Simulation summary

| Compound | Space group | System | Method | Result |
|---|---|---|---|---|
| TiFe₃Al₂ | P4/mmm, No. 123 | -3.6% biaxial strain parallel to (001) | GGA-PBEsol | E(ε) − E(0) 33.80 meV atom⁻¹; ⟨σ_∥⟩ (tension positive) -13.05 GPa |
| Ga₃AlP₂As₂ | Fmm2, No. 42 | (100) in-plane biaxial strain of +1.5%, no out-of-plane cell relaxation | GFN1-xTB (tight binding) | E(ε) − E(0) 4.716 meV atom⁻¹; ⟨σ_∥⟩ (tension positive) 2.150 GPa |
| ZrTe₅ | Cmcm, No. 63 | +1.5% strain along [001], no Poisson relaxation | LDA | E(ε) − E(0) 1.604 meV atom⁻¹; uniaxial stress (+ tensile, − compressive) 0.989 GPa |
| Cs₂PbZn₂S₄ | C2/m, No. 12 | +0.8% biaxial strain parallel to (001) | PET-OMat-S (machine-learned potential) | E(ε) − E(0) 0.655 meV atom⁻¹; ⟨σ_∥⟩ (tension positive) 0.458 GPa |
| Ga₂Te₅ | Cmc2₁, No. 36 | under uniaxial strain of +0.8% in the [100] direction | PET-MAD-S 1.6+D3(BJ) (machine-learned potential) | E(ε) − E(0) 0.357 meV atom⁻¹; uniaxial stress (+ tensile, − compressive) 0.436 GPa |
| Sn₂Si₅C | I4̄, No. 82 | +1.2% biaxial strain parallel to (001) | GFN1-xTB (tight binding) | E(ε) − E(0) 2.228 meV atom⁻¹; ⟨σ_∥⟩ (tension positive) 1.446 GPa |
| Hg₃Zn₃S₄Se₂ | P3m1, No. 156 | under uniaxial strain of -0.75% in the [112̄0] direction | GGA-PBEsol | E(ε) − E(0) 0.257 meV atom⁻¹; uniaxial stress (+ tensile, − compressive) -0.399 GPa |
| Cu₂HgTiS₄ | I4̄2m, No. 121 | under uniaxial strain of +2.25% in the [100] direction | GGA-PBEsol | E(ε) − E(0) 1.028 meV atom⁻¹; uniaxial stress (+ tensile, − compressive) 0.793 GPa |